First-principles data

Ga3AlPBi3 [Pmm2] by PET-OMAD-S (machine-learned potential) => atomic volume 28 A^3/atom